| compound | symmetry | case | method | remark | result |
|---|---|---|---|---|---|
| monoclinic Cl$_{4}$Hf | P2/c | - | PBE+D3(BJ) | - | ε$_{s}$ 5.6 |
| AlGaSb2 | P-4m2 | - | DFT-PBE | - | cell volume per atom 30.1 Å³ per atom |
| diamond-cubic Ge | Fd$\bar{3}$m | - | DFT (LDA) | - | calculated band gap 0.29 eV |
| rhombohedral As$_{4}$In$_{8}$PSb$_{3}$ | R3m | - | DFT-PBEsol | - | cell volume per atom 30.2 Å³ per atom |
| rhombohedral AlAsInSb | R3m | neutral As-on-Sb antisite defect, 28-atom supercell, elemental reference states | DFT-PBE | - | formation enthalpy -0.38 eV |
| hexagonal FePd | P6$_{3}$/mmc | (10$\bar{1}$0)-oriented surface, 4.6 Å thick film | DFT-PBE | - | net magnetization 1.66 μB/atom |
| rhombohedral MgPbSSe | R3m | Cl incorporated on the S sublattice, site fraction 1/7 | PET-OMat-S (machine-learned potential) | - | substitution energy -0.42 eV |
| monoclinic Al$_{3}$As$_{2}$In$_{3}$P$_{3}$Sb | Pm | - | DFT-PBE | - | G$_{VRH}$ 32.18 GPa; Young's modulus E in the Hill approximation 81.58 GPa; frequency of the highest optical mode at Γ in the computed cell 397.0 cm^-1; excess enthalpy over a mechanical mixture of Pmm2 InAlPAs and Pmm2 InAlPSb 5.885 meV atom⁻¹; Hill-averaged Poisson ratio 0.268; H$_{V}$ (empirical estimate) 4.859 GPa |
| rock-salt NTi | Fm$\bar{3}$m | (110)-oriented surface, 10.3 Å thick film | WC | doubtful: it includes the strain energy of another functional's geometry | surface formation energy 3.12 J m⁻² |
| orthorhombic Si$_{4}$TaTi | Amm2 | - | DFT-PBEsol | - | enthalpy of formation -0.52 eV per atom |
| RbCsPtI6 | F-43m | Ca substituting for Rb, 1 in 4 | DFT-PBEsol | doubtful | substitution energy -0.84 eV |
| KCu4S3 | P4/mmm | I substituting for S (4-fold site), 1 in 12 | DFT-r2SCAN | - | lattice parameter along the a axis 3.899 Å; c-axis length 9.502 Å; average distance from the impurity site to the 4 nearest atoms 2.927 Å; atomic volume change ΔΩ/Ω$_{0}$ 4.507 % |